formula & symmetry & experiment & theory & result \\
\hline
YPtSn$_4$ & Cmcm & - & r²SCAN & product of resistivity and electron mean free path along the least favourable axis 66.3 ×10⁻¹⁶ Ω m² \\
Pt$_5$Zn$_4$Ga & P4/mmm & - & r²SCAN & N(E$_F$) 0.21 per eV per atom \\
K$_3$Sr$_2$WO$_6$ & P$\bar{1}$ & - & r2SCAN+U & first-neighbor distance r(W–O) 1.95 angstrom; first-neighbor distance r(Sr–O) 2.47 angstrom; first-neighbor distance r(K–O) 2.64 angstrom \\
Rb$_2$TlCu$_2$Cl$_6$ & P$\bar{1}$ & - & HSE06 & computed energy band gap 0.00 eV \\
K$_2$MgHfTe$_4$ & P2/m & - & r2SCAN+rVV10 & K 3p orbital occupancy per atom 6.0; barycentre of the filled part of the K 3p band referenced to the valence band edge E$_v$ -14.19 eV; Hf 5d orbital occupancy per atom 2.6; Te 5s orbital occupancy per atom 1.8; barycentre of the filled part of the Te 5s band referenced to the valence band edge E$_v$ -10.52 eV; Te 5p orbital occupancy per atom 4.9 \\
NaBa$_2$NpO$_6$ & C2/m & - & r2SCAN shifted to the HSE06 gap + spin-orbit coupling & direct absorption onset at α = 1 μm⁻¹ 2.84 eV; computed energy difference ΔE (absorption onset minus band gap) 0.04 eV; direct absorption onset at α = 10 μm⁻¹ 4.79 eV; optical absorption coefficient for vertical transitions at a wavelength of 589 nm 0.00 per μm; ideal PCE at 0.5 μm absorber thickness (direct transitions only) 4.9 % \\
TlBeF$_3$ & Pnma & - & r2SCAN shifted to the HSE06 gap & direct absorption onset at α = 1 μm⁻¹ 5.82 eV; computed energy difference ΔE (absorption onset minus band gap) 0.06 eV; direct absorption onset at α = 10 μm⁻¹ 5.97 eV; optical absorption coefficient for vertical transitions at a wavelength of 589 nm 0.00 per μm; ideal PCE at 0.5 μm absorber thickness (direct transitions only) 0.0 % \\
W$_4$Mo$_5$Cr & P4/mmm & - & r²SCAN & electric field gradient (EFG) V$_{zz}$ at chromium nuclei -1.42 ×10²¹ V/m²; EFG asymmetry (Cr) 0.00; unsigned quadrupole coupling constant (QCC) of Cr 5.15 MHz; frequency of the uppermost Cr NQR line 2.57 MHz \\
Y$_5$Al$_2$Ge & I4/mcm & - & r²SCAN & Ge 4p orbital occupancy per atom 3.3; Ge 4p-band center vs. E$_F$ (occupied states) -2.13 eV \\
BeP2O6 & C2221 & - & r²SCAN & electron DOS mass m$_{de}$ 0.58 m_0; N$_c$ at room temperature 1.1e+19 per cm³; gap to the next-higher conduction band 1.48 eV; effective mass of a hole (m*$_h$) 4.0 m_0; m*$_{DOS}$,h 3.3 m_0; effective valence band density of states (300 K) 1.5e+20 per cm³ \\
C$_{16}$H$_{11}$ClN$_2$OS$_2$ & P$\bar{1}$ & - & r2SCAN+rVV10 shifted to the HSE06 gap & direct absorption onset at α = 1 μm⁻¹ 3.18 eV; computed energy difference ΔE (absorption onset minus band gap) 0.04 eV; direct absorption onset at α = 10 μm⁻¹ 3.33 eV; optical absorption coefficient for vertical transitions at a wavelength of 589 nm 0.00 per μm; ideal PCE at 0.5 μm absorber thickness (direct transitions only) 2.8 % \\
CsMn4Cl9 & I41/a & density 3.22 g/cm³ (X-ray density) & r2SCAN+U+rVV10 & E$_{hull}$ 0.0 meV/atom; ρ 3.23 g/cm^3 \\
Ta$_3$V$_8$Pt & R3m & - & r²SCAN & Ta 5d orbital occupancy per atom 4.0; Ta 5d-band center vs. E$_F$ (occupied states) -1.90 eV; V 3d orbital occupancy per atom 4.0; V 3d-band center vs. E$_F$ (occupied states) -1.60 eV; Pt 5d orbital occupancy per atom 8.8; Pt 5d-band center vs. E$_F$ (occupied states) -4.14 eV \\
Ba$_4$Ca$_5$ & I4/mmm & - & r²SCAN & average Bader volume of Ba 47.8 Å3; average Bader volume of Ca 57.4 Å3 \\
C$_{30}$H$_{32}$N$_6$O$_2$ & P$\bar{1}$ & - & r2SCAN+rVV10 & C 2p orbital occupancy per atom 2.8; barycentre of the filled part of the C 2p band referenced to the valence band edge E$_v$ -5.06 eV; H 1s orbital occupancy per atom 0.7; barycentre of the filled part of the H 1s band referenced to the valence band edge E$_v$ -5.50 eV; O 2p orbital occupancy per atom 4.2; barycentre of the filled part of the O 2p band referenced to the valence band edge E$_v$ -4.70 eV \\
Mg$_6$AuGa$_2$ & P$\bar{6}$2m & - & r²SCAN & first-neighbor distance r(Mg–Au) 2.72 angstrom; first-neighbor distance r(Mg–Ga) 2.84 angstrom \\